Simulation summary

formula & case & method & nearest-neighbor distance from the molecule's N to surface W [Å] & percentage elongation of the most stretched Hf-N bond of the adsorbate [%] & net Bader charge of the adsorbed molecule [e] \\
\hline
clean WC(0001) (W-terminated) & (cyclopentadienyl)tris(dimethylamido)hafnium adsorbed, 0.88 nm² periodic slab model & r2SCAN+rVV10 & 2.31 & 8 & -0.51 \\